MgGa2O4 (P4122), interstitial Mg; r²SCAN with HSE06 band edges (remark: further charges may be stable); unpaired-electron count n_unp at a net charge of +2: 0.00; unpaired-electron count n_unp at a net charge of +1: 1
Sr3WN4 (Pmn21), W on Sr's site, site 4b at 0.24 0.33 0.5; r²SCAN with HSE06 band edges; unpaired-electron count n_unp at a net charge of +4: 0.00; unpaired-electron count n_unp at a net charge of +3: 1; unpaired-electron count n_unp at a net charge of +2: 0.00; unpaired-electron count n_unp at a net charge of +1: 1
Y(CN2)F (P21/m), substitutional S impurity at the N site, site 2e at 0.56 0.25 0.78; r²SCAN with HSE06 band edges; unpaired-electron count n_unp at a net charge of +1: 0.00; unpaired-electron count n_unp at a net charge of 0: 1; unpaired-electron count n_unp at a net charge of -1: 0.00
zincblende CdTe (F-43m), Cd vacancy; r²SCAN+rVV10 with HSE06 band edges; unpaired-electron count n_unp at a net charge of -1: 1; unpaired-electron count n_unp at a net charge of -2: 0.00